Simulation summary

Ba2VTeO6 (R-3m, rhombohedral) by PBE+U -> unit-cell parameter a 5.930 angstrom, lattice parameter c 29.47 angstrom
SnS (stannous sulfide) (P63/mmc, hexagonal) by LDA -> ΔEf -0.52 eV atom⁻¹ [measured: SnS (Pnma): formation enthalpy = -100 kJ/mol (298 K)]